According to r2SCAN, Hf5Ga2Bi (I4/mcm) has a ρλ along the worst axis of 23.3 ×10⁻¹⁶ Ω m².

At the r2SCAN level, intermetallic Mg5NiPt4 (P4/mmm) shows a ρλ along the worst axis of 14.2 ×10⁻¹⁶ Ω m².

According to r2SCAN, intermetallic LaCuGa4 (Cmcm) has a ρλ along the worst axis of 21.2 ×10⁻¹⁶ Ω m².

At the r2SCAN level, intermetallic BaRh4Sn6 (I-42m) shows a ρλ along the worst axis of 63.9 ×10⁻¹⁶ Ω m².